First-principles data

We ran r2SCAN+rVV10 on the reaction O-GaMe2* + MeNH2 → O-GaMe(NHMe)* + CH4 (co-reactant's ligand exchange; following O-H* + GaMe3 → O-GaMe2* + CH4; the grafted Ga is bonded to one O and one OH of the surface) on (101)-oriented alpha-cristobalite SiO2 with a silanol number of 4.9 OH/nm2 (all single silanols) (cell area 1.63 nm²) and found that its Ga–N interatomic distance for the new bond in the product structure is 1.84 Å and its H–O interatomic distance for the new bond in the product structure is 1.00 Å.